Si on Ga's site next to a vacancy of O in InGaZnO4 (P2/m) (with its cations ordered, in its lowest form at each charge) was studied in DD-r2SCAN (remark: the pair may not be bound; not checked against measurements), where its lowest eigenvalue of the elastic dipole tensor in charge state +3, with the Fermi level at the VBM (positive for lattice expansion) equals -4.7 eV, its elastic dipole tensor, middle principal component, q = +3, E$_F$ at VBM, positive if the defect expands the lattice equals 5.1 eV and its elastic dipole tensor, max. principal value (q = +3, E$_F$ at VBM, > 0 for expansion) equals 18.6 eV.